Computed values

r2SCAN+SOC run on Al₂GaZnMg in I4mm, In incorporated on the Mg sublattice, 1-in-5 replacement finished: DOS within ~0.4 eV of E_F = 0.209 states/eV per atom
rMS-RPBEl run on Cu₃PtSr₂As₄ in P4̄m2 finished: DOS within ~0.4 eV of E_F = 0.383 states/eV per atom